First-principles data

Calculations on the (110) TiVZn4 surface [P4/mmm, no. 123] (film 3.8 angstroms in thickness) with WC yield a work function of 3.5 eV.
Calculations on the (100) V7Ru surface [I4/mmm, no. 139] (film 4.2 angstroms in thickness) with vdW-DF2 yield a work function of 4.8 eV.
Calculations on the (001) Au3Cu2 surface [C2/m, no. 12] (film 8.9 angstroms in thickness) with DFT (r2SCAN) (remark: doubtful: the k-mesh, or the interpolation on it, may be too coarse) yield a work function of 4.9 eV.
Calculations on the (001) Ta2WGe6 surface [C222, no. 21] (film 6.7 angstroms in thickness) with rev-vdW-DF2 yield a work function of 4.4 eV.
Calculations on the (001) surface of V2Mo5 [C2/m] (13.6 Å film) with r²SCAN+rVV10+SOC yield a work function of 3.8 eV.
Calculations on the (101) CuAu-type NbIr surface (film 11.4 angstroms in thickness) with r²SCAN+SOC (remark: doubtful: the cells may differ in a second way, such as a distortion that only some of them made, so their differences needn't come from the stated change) yield a work function of 4.3 eV.
Calculations on the (101) MnAu4Ag surface [P4/mmm, no. 123] (film 6.3 angstroms in thickness) with vdW-DF-C09 (remark: not the ground state) yield a work function of 4.7 eV.
Calculations on the (010) V5Ru6Zn surface [Cmmm, no. 65] (film 6.3 angstroms in thickness) with HISS yield a work function of 5.1 eV.
Calculations on the (11-20) surface of Ti4TaRu3Cu2 [R3m] (4.3 Å film) with DFT (PBEsol) yield a work function of 4.2 eV.
With DFT (PBEsol), we obtain for a sheet of W2O3I4 [C2/m] (2 layers) a work function of 4.5 eV.
With DFT (r2SCAN), we obtain for the (110) Mn4Co3Ni surface [P4/mmm, no. 123] (film 8.0 angstroms in thickness) a work function of 4.3 eV.
With hybrid DFT (HSE06), we obtain for a (101) surface slab of TaAu (t_film ≈ 12 Å, surface ∥ parent {111}_cubic) a work function of 4.7 eV.
Calculations on the (110) ZrCuGa surface [F-43m, no. 216] (film 12.5 angstroms in thickness) with r²SCAN+rVV10 yield a work function of 4.0 eV.
With hybrid DFT (HSE06), we obtain for the (010) CoAu5In4 surface [Cm, no. 8] (film 4.4 angstroms in thickness) a work function of 4.4 eV.
With hybrid DFT (HSE06), we obtain for the (100) surface of BaPt2Zn4 [P42/mnm] (3.9 Å film) a work function of 4.0 eV.
Calculations on a (100) surface slab of FeCo4Ge (film thickness ~15 Å, plane indexed on the ordered lattice, Pt replacing the outermost Co atoms) with hybrid DFT (HSE06) (remark: doubtful) yield a work function of 4.8 eV.
Calculations on the (001) TaCo2B4 surface [Immm, no. 71] (film 6.2 angstroms in thickness) with DFT (r2SCAN) yield a work function of 5.0 eV.
With r²SCAN+SOC, we obtain for the (010) VPd11 surface [Cmmm, no. 65] (film 5.8 angstroms in thickness) a work function of 4.9 eV.
With DFT (r2SCAN), we obtain for a (10-10) film of Mg2Co3Ga (about 8 Å thick (on the ordered crystal's own axes), with Fe for the outermost Co) (remark: doubtful) a work function of 3.9 eV.
With DFT (PBEsol), we obtain for the (10-11) TaCo6Ge6 surface [P6/mmm, no. 191] (film 3.7 angstroms in thickness) a work function of 4.7 eV.
Calculations on the (110) NbWGe4 surface [C2/m, no. 12] (film 12.4 angstroms in thickness) with DFT (PBEsol) yield a work function of 4.9 eV.
With DFT (r2SCAN), we obtain for the (100) surface of Pt5Ni4 [C2/m] (8.0 Å film) a work function of 4.6 eV.
With PBEsol+U, we obtain for a (010) surface slab of YPtAg (film thickness ~14 Å, plane indexed on the ordered lattice, Lu replacing the outermost Y atoms) a work function of 3.0 eV.
Calculations on the (101) NiAuSn4 surface [P4/mmm, no. 123] (film 14.9 angstroms in thickness) with DFT (r2SCAN) yield a work function of 4.3 eV.